At the DFT (r2SCAN) level, MgCuP (Pnma) (shear strain of +1.5% between the [100] and [001] directions) shows an average nearest-neighbor distance of 2.455 Å, a shortest P nearest-neighbour distance of 2.385 Å and a longest P–X distance (X = first-shell neighbor) of 2.761 Å.